Calculated properties

Q: What does DFT-LDA give for Cr2CuAgSbS6 (C2)?
A: The total magnetic moment per atom is 0.45 Bohr magnetons per atom.

Q: What does DFT (PBEsol) give for In2ScAgPd2 (I4mm)?
A: The formation energy per atom is -0.51 eV/atom.

Task: estimate the HSE12 result for Ti3IrCo2 (P4/mmm).
Answer: calculated energy gap 0.00 eV

Task: estimate the LDA+SOC result for the UCuGe(11-20) surface (P-6m2) (4.1 Å film).
Answer: DOS within ~0.2 eV of E_F 2.723 states/eV per atom

Task: estimate the PET-OMAD-S (machine-learned potential) result for Cu2AlInS4 (C2).
Answer: average volume per atom 19.4 Å³ per atom

Task: estimate the SevenNet-0 (machine-learned potential) result for InGaBi2 (C2/m).
Answer: average volume per atom 29.3 Å³ per atom

Q: What does r2SCAN meta-GGA give for Sn4Ge6S2TeSe7 (Pm) (remark: doubtful: it includes the strain energy of another functional's geometry)?
A: The formation energy per atom is -0.22 eV/atom.

Task: estimate the r2SCAN meta-GGA result for Ga_Hg in ordered Hg0.25Zn0.75Se (P3m1) (1 in 4).
Answer: energy of substitution -0.03 eV

Task: estimate the DFT (PBEsol) result for the wolframite-type nickel molybdate(001) surface (P2/c) (9.7 Å film) (remark: not the ground state).
Answer: E_surf 1.13 J/m²

Q: What does HSE12 give for Sb substituting for Se in a sheet of HgTeSe2 (1 in 24) (remark: doubtful)?
A: The electron affinity is 5.49 eV.

Task: estimate the DFT-LDA result for Se substituting for S (site 4 of 6) in a sheet of Sb3AsS6 (1 in 18) (remark: doubtful: it includes the strain energy of another functional's geometry).
Answer: energy of substitution 0.33 eV

Q: What does MACE-MPA-0 (machine-learned potential) give for Mg4Rh8Al3Si (Pm-3m)?
A: The Hill-averaged shear modulus G_H is 89.17 GPa, the polycrystalline Young's modulus (Hill) is 226.1 GPa, the largest normal-mode wavenumber at the simulation cell's Brillouin-zone center is 350.9 cm^-1, the enthalpy of mixing ΔH_mix from the Fm-3m end members MgRh2Si and MgRh2Al is -11.06 meV atom⁻¹, the Poisson's ratio ν_H in the Hill approximation is 0.268 and the aggregate compressional wave velocity V_P is 6.092 km s⁻¹.

Task: estimate the HSE06 hybrid DFT result for the CrPd4Au4(110) surface (I4/mmm) (11.9 Å film) (remark: not the ground state).
Answer: calculated energy gap 0.00 eV

Task: estimate the DFT (PBEsol) result for neutral Sb_P in Al3PAsSb (C2221) (24-atom cell, from the pure elements) (remark: doubtful: it relaxed to a cell whose proportions differ from the given one's by over 8%).
Answer: energy of formation 1.22 eV

Q: What does DFT (PBEsol) give for the TaIr5(100) surface (Cmmm) (7.7 Å film)?
A: The DOS within ~0.2 eV of E_F is 1.121 states/eV per atom.

Q: What does HSE06 hybrid DFT give for Zr2PdAl3 (P63/mmc) (remark: doubtful: it includes the strain energy of another functional's geometry)?
A: The formation energy per atom is -0.78 eV/atom.